cleavage of hydrogen from surface-bound H₂O, with OH and H both staying adsorbed, on Al₃Ti(110) terminated by aluminum by rev-vdW-DF2 (remark: not checked against measurements) → reaction energy (each species adsorbed separately) -0.92 eV
the reaction SiH4* → SiH3* + H* on Mo(110) precovered with 7.1 F per nm², 1.12 nm² cell by harmonic transition-state theory on RPBE//rev-vdW-DF2 (remark: the layer rearranges into a higher form than its reference, and a lower one may exist) → log10 of the reaction probability per collision from the gas (300 °C, if the layer doesn't block it) 0.0